First-principles data

Crystal	Symmetry	Method	Result	experimental value
Br6 Cs2 Ti1 V1	P-3m1, No. 164	r2SCAN+U+rVV10	mass density 4.41 g/cm3; decomposition energy (negative if stable) 10 meV atom⁻¹	-
I1 O2 Tl5	P21/m, No. 11	r2SCAN+rVV10	cell volume per atom 27.2 Å^3/atom	-
Br3 In1 Tl2	Cmcm, No. 63	HSE06 hybrid DFT	calculated minimum vertical gap between the valence and conduction bands 2.19 eV	-
Ca3 Ga2 P4	Pnnm, No. 58	r2SCAN meta-GGA	electronic contribution to the dielectric constant from r2SCAN 8.83	-
Co8 K14 O23	Cm, No. 8	r2SCAN+U	decomposition energy (negative if stable) 46 meV atom⁻¹	-
CuIn5Se4S4	F-43m	r2SCAN+rVV10	mass density 5.48 g/cm3; decomposition energy (negative if stable) 12 meV atom⁻¹; cohesion energy 3.57 eV/atom; total DOS at the Fermi energy 0.04 per eV per atom	-
Ge2 O6 Si1	C2, No. 5	DFT (PBE)	mass density 3.55 g/cm3; decomposition energy (negative if stable) 19 meV atom⁻¹; cohesion energy 5.39 eV/atom	-
CsTl4F5	P4/n	r2SCAN meta-GGA	cell volume per atom 22.6 Å^3/atom	-
F3 H2 Na1	P-1, No. 2	r2SCAN+rVV10	E_form -2.15 eV/atom	F3 H2 Na1 (phase not stated): formation enthalpy = -295.2 kcal/mol (single crystal, 298 K)
NbBr4	C2/m	r2SCAN+D4	mass density 4.63 g/cm3; decomposition energy (negative if stable) -12 meV atom⁻¹	NbBr4 (orthorhombic): density = 4.77 g/cm³ (X-ray density)
Ba1 Cu2 Sn2	P4/nmm, No. 129	r2SCAN meta-GGA	cell volume per atom 23.5 Å^3/atom	-
As2 Hg1 K4	R-3m, No. 166	r2SCAN meta-GGA	mass density 3.16 g/cm3; decomposition energy (negative if stable) -84 meV atom⁻¹; cohesion energy 1.94 eV/atom	-
Ba1 La2 O4	R-3m, No. 166	r2SCAN meta-GGA	magnetic moment 0.00 Bohr magnetons per atom	-
(C2H8N)2(Br2)Br2	C2/m	vdW-DF2	calculated minimum vertical gap between the valence and conduction bands 1.76 eV	-
Mg2 S4 Sn1	I-4, No. 82	r2SCAN meta-GGA	mass density 2.82 g/cm3; decomposition energy (negative if stable) 70 meV atom⁻¹	Mg2 S4 Sn1 (orthorhombic, Pnma): density = 3.237 g/cm³ (single crystal, calculated from X-ray cell)
Fe3 Mo2 O18 V3	P3, No. 143	r2SCAN+U	largest local moment 3.99 μB; Js 0.00 T; energetic preference for ferromagnetism over the lowest-lying alternative ordering -8 meV per magnetic atom	-